{"formula": "Sc2CuGeO5", "sg": "P3m1, #156", "xc": "DFT-LDA", "remark": "doubtful: it includes the strain energy of another functional's geometry", "enthalpy of formation [eV atom⁻¹]": -2.38}
{"formula": "CaNi4Ga3", "sg": "R-3m", "xc": "MACE-MPA-0 (machine-learned potential)", "enthalpy of formation [eV atom⁻¹]": -0.36}
{"formula": "VTaO4", "sg": "P2/c, #13", "xc": "GGA-PBEsol", "enthalpy of formation [eV atom⁻¹]": -2.64}
{"formula": "Be12V", "sg": "I4/mmm, #139", "xc": "r²SCAN", "enthalpy of formation [eV atom⁻¹]": -0.11}